DFT results

r2SCAN+U predicts that Li$_4$Co$_3$Ti$_2$O$_9$ in C2/m (remark: the magnetic order is undecided) has a total magnetic moment per atom of 0.50 μB/atom.

r2SCAN+rVV10 gives Ba$_2$HgO$_3$ in R$\bar{3}$m a calculated density of 6.49 g cm⁻³, a decomposition energy (negative if stable) of 7 meV per atom and a cohesive energy of 4.42 eV atom⁻¹.

r2SCAN+rVV10 predicts that Hf$_3$TiN$_2$Cl$_4$ in Pm has a total magnetic moment per atom of 0.00 μB/atom.

DFT (r2SCAN) gives La$_2$CuPaO$_6$ in P6$_3$/mmc a calculated density of 7.03 g cm⁻³, a decomposition energy (negative if stable) of 4 meV per atom and a cohesive energy of 6.91 eV atom⁻¹.